First-principles data

formula; space group; theory; mean atomic volume [Å³/atom]
Mg2C; Fm-3m; PBEsol+D3(BJ); 12.8